First-principles data

We ran LDA on the (010) face of monoclinic Cd4HgSeTe4 in No. 8 (thickness t = 6.8 Å) and found that its calculated electronic band gap is 1.4 eV. We ran DD-RSH-CAM on monoclinic RbKOsO2F4 in No. 8 and found that its calculated electronic band gap is 6.4 eV. We ran HSE06 on Ni6Pd2Sn3Sb in Pmm2 and found that its calculated electronic band gap is 0.0 eV. We ran GW (G₀W₀@r²SCAN) on Ti3Sn5O16 in C2 and found that its calculated electronic band gap is 4.8 eV. We ran HSE12s on the (110) face of orthorhombic La2NiSn4 in No. 38 (thickness t = 6.4 Å) and found that its calculated electronic band gap is 0.0 eV. When cubic Nb6CoRh in No. 200 is calculated with WC, the calculated electronic band gap is 0.0 eV. We ran PBEsol+D3(BJ) on monoclinic SrLaAgSe3 in No. 11 and found that its calculated electronic band gap is 1.1 eV. We ran HSE06 on the (101) face of tetragonal Ir4CoAl5 in No. 123 (thickness t = 11.6 Å) and found that its calculated electronic band gap is 0.0 eV.